According to HSE06@PBE, the (010) monoclinic Al3Ga2Sb5 surface (space group Cm, no. 8) (6.6 Å film) has an ionization potential (IP) of 5.09 eV. At the PET-OMat-S (machine-learned potential) level, Al replacing Mg in cubic Mg4TeO7 (space group F-43m, no. 216) (1 in 8) shows an energy of substitution of -1.41 eV.